Simulation summary

formula  space group  method  calculated band gap by G0W0 [eV]
Th₃HfO₈  Pm3̄m, No. 221  G0W0 from r2SCAN  4.88
LiNbF₆  P3̄1c, No. 163  G0W0 from r2SCAN  9.97
Ba₁₂Ga₃AlTe₂O₂₄  Pm, No. 6  G0W0 from r2SCAN  4.65
Cs₂NaGaAs₂  Ibam, No. 72  G0W0 from r2SCAN  2.17
PbTiSnO₆  P4₂nm, No. 102  G0W0 from r2SCAN  3.13
HgBeSe₂  I4̄2d, No. 122  G0W0 from r2SCAN  2.13
CaBi2O6  P-31m  G0W0 from r2SCAN  2.92
Ba2SrTeO6  I4/m  G0W0 from r2SCAN  6.18